Simulation summary

NaCuC2 (P4/mmm) / DFT-HSE06 / computed smallest direct gap 2.169 eV
Rb$_{2}$AuCuSe$_{2}$ (C2/m), under uniaxial strain of +2% in the [001] direction / DFT-r2SCAN / computed smallest direct gap 1.786 eV